Calculated properties

According to DD-RSH-CAM, dysprosium-site palladium in cubic Dy<sub>2</sub>O<sub>3</sub> (Wyckoff 8a site, 6-fold coordinated by O, mean neighbour distance 2.28 Å) (remark: a further charge may be stable) has a lowest stable charge state of -3 e.
At the HSE06 hybrid DFT level, Rh(Al) in AlGa7As8 (space group F-43m) (an ordered alloy) (remark: a charge may not be stable) shows a lowest stable charge state of -2 e.
According to r²SCAN with HSE06 band edges, Re on Y's site in rhombohedral YOF (space group R-3m) (remark: a charge may not be stable; the carriers may be the host's own; a further charge may be stable) has a lowest stable charge state of -4 e.
According to DD-RSH-CAM, Bi on Se's site in MgZn7Se8 (space group F-43m) (an ordered alloy, on the 16e site with 4 Zn neighbours at a mean 2.47 Å) (remark: this method missed its lab check) has a lowest stable charge state of -1 e.
According to r²SCAN with HSE06 band edges, Rh on Nb's site in ferroelectric LiNbO3 (space group R3c) (remark: a further charge may be stable; a lower state may be missing) has a lowest stable charge state of -3 e.
At the r²SCAN+rVV10 with HSE06 band edges level, P(i) in ZnMgSe2 (space group P-4m2) (an ordered alloy) (remark: a lower state may be missing; a further charge may be stable) shows a lowest stable charge state of -1 e.
At the HSE06 hybrid DFT level, W(Zr) in zircon (ZrSiO4) (remark: the carriers may be the host's own; a charge may not be stable) shows a lowest stable charge state of -1 e.
According to DD-RSH-CAM, Rh(Zn) in Zn3MgSe4 (space group P-43m) (an ordered alloy) has a lowest stable charge state of -1 e.
According to HSE06 hybrid DFT, Ce(Y) in YAG (Al5Y3O12) (space group Ia-3d) (remark: a charge may not be stable; the carriers may be the host's own; not checked against measurements) has a lowest stable charge state of -1 e.
According to HSE06 hybrid DFT, Bi(Se) in cubic ZnSe (remark: a further charge may be stable; not checked against measurements) has a lowest stable charge state of -1 e.
At the r²SCAN with HSE06 band edges level, Nb(Al) in CuAu-ordered AlGaAs2 (space group P-4m2) (an ordered alloy) shows a lowest stable charge state of 0.00 e.
According to r²SCAN with HSE06 band edges, Ni on Sn's site in Zn2SnO4 (space group P4122) (remark: a further charge may be stable; this method missed its lab check) has a lowest stable charge state of -2 e.
According to r²SCAN with HSE06 band edges, Au on Al's site in YAl3N4 (space group Cm) (an ordered alloy, on the 2a site with 4 N neighbours at a mean 1.96 Å) has a lowest stable charge state of -2 e.
According to DD-RSH-CAM, Mg(i) in AlGaSb2 (space group P-4m2) (an ordered alloy) (remark: a further charge may be stable; a lower state may be missing; the guest may have taken a host atom's site; this method missed its lab check) has a lowest stable charge state of 0.00 e.
According to DD-RSH-CAM, B on Se's site in orthorhombic Sb2Se3 (space group Pnma) (on the 4c site with 5 Sb neighbours at a mean 3.00 Å) has a lowest stable charge state of -3 e.
According to r²SCAN+rVV10 with HSE06 band edges, Au on Hf's site in 1T-HfS2 (space group P-3m1) (remark: a charge may not be stable; a lower state may be missing; a further charge may be stable) has a lowest stable charge state of -3 e.
At the HSE06 hybrid DFT level, P(S) in Ge4SeS3 (space group P-1) (an ordered alloy, on the 2i site with 3 Ge neighbours at a mean 2.44 Å) (remark: not checked against measurements) shows a lowest stable charge state of -1 e.
According to HSE06 hybrid DFT, As(i) in Zn4SeS3 (space group P-43m) (an ordered alloy) (remark: a lower state may be missing; this method missed its lab check) has a lowest stable charge state of -1 e.
According to HSE06 hybrid DFT, Er on Zr's site in HfZrO4 (space group P-1) (an ordered alloy) (remark: a further charge may be stable; not checked against measurements) has a lowest stable charge state of -1 e.
At the r²SCAN with HSE06 band edges level, Er(Si) in alpha-Si3N4 (space group P31c) (on the 6c site with 4 N neighbours at a mean 1.74 Å) (remark: the carriers may be the host's own; a further charge may be stable; this method missed its lab check) shows a lowest stable charge state of -1 e.
According to HSE06 hybrid DFT, Ir on Al's site in In3AlAs4 (space group P-43m) (an ordered alloy) has a lowest stable charge state of -1 e.
At the DD-RSH-CAM level, Ru(Al) in Al4Sb3As (space group P-43m) (an ordered alloy) (remark: a charge may not be stable) shows a lowest stable charge state of -2 e.
According to DD-RSH-CAM, Pb(Al) in Al7BN8 (space group Cm) (an ordered alloy, on the 4b site with 4 N neighbours at a mean 1.90 Å) (remark: the carriers may be the host's own; a charge may not be stable; this method missed its lab check) has a lowest stable charge state of -3 e.
At the HSE06 hybrid DFT level, Y(W) in 2H-WS2 (space group P63/mmc) (remark: a charge may not be stable; not checked against measurements) shows a lowest stable charge state of -3 e.